Simulation summary

V3Ag2 (I4/mmm), Fe_{V} center (8-fold site), 1 in 15
functional: r2SCAN+rVV10
substitution energy: 0.81 eV

Ag12Zn3Ga (P4/mmm), neutral Ag vacancy (site 5 of 5), 32-atom cell
functional: HSE06
D(E) averaged from about 0.4 eV below to about 0.4 eV above E_F: 0.242 states/eV per atom

MgNi6Ga8 (R-3), Mg_{Ga}^{0} center (6-fold site), 30-atom cell, from the pure elements
functional: SOGGA
remark: doubtful: it includes the strain energy of another functional's geometry
E_form: 0.75 eV

WAlO4 (C2/m), Pb_{Al} center, 1 in 6
functional: r2SCAN
total magnetization of the cell: 1 Bohr magnetons